Computed values

Experimentally, WO3 (P21/c) has a band gap of 2.75 eV (crystalline). Calculations on monoclinic WO3 (space group P21/c) with HISS yield a theoretical largest E_g near the Fermi energy of 3.639 eV and a theoretical energy gap between occupied and unoccupied states of 3.639 eV.